Within DFT (r2SCAN), a (107)-oriented Mo4W3Nb2 surface (I4/mmm) is found to have a γ_surf of 3.30 J/m^2.
Within r2SCAN+rVV10, a (102)-oriented SnCdCuAgSe4 surface (I-4) is found to have a γ_surf of 0.52 J/m^2.
The (111) surface of Zr2S3 (Fddd) was studied in DFT (r2SCAN), where its γ_surf equals 0.72 J/m^2.
a (11-1)-oriented SnHgRb2S4 surface (C2) was studied in DFT (r2SCAN), where its γ_surf equals 0.32 J/m^2.
Within DFT (r2SCAN), a (22-1)-oriented ordered Mg2Zr0.125Ti0.875O4 surface (C2) is found to have a γ_surf of 1.19 J/m^2.
a (012)-oriented ordered Hg0.5Cd0.5Te0.5Se0.5 surface (I212121) was studied in r2SCAN+rVV10, where its γ_surf equals 0.34 J/m^2.
a (100)-oriented lanthanum manganese oxide surface (Pnma) was studied in DFT (r2SCAN), where its γ_surf equals 1.08 J/m^2.
Within DFT (r2SCAN), the (10-11) surface of Pr2CuGa3 (P6/mmm) is found to have a γ_surf of 1.19 J/m^2.
a (010)-oriented tetraboron carbide surface (Cm) was studied in DFT (r2SCAN), where its γ_surf equals 3.80 J/m^2.
Within DFT (r2SCAN), a (11-1)-oriented RuNi2Sc8 surface (C2/m) (nonmagnetic calculation) is found to have a γ_surf of 1.35 J/m^2.
Within DFT (r2SCAN), a (21-30)-oriented gallium mononitride surface is found to have a γ_surf of 1.96 J/m^2.
Within DFT-PBEsol, a (01-12)-oriented beta-yttrium trialuminide surface is found to have a γ_surf of 1.34 J/m^2.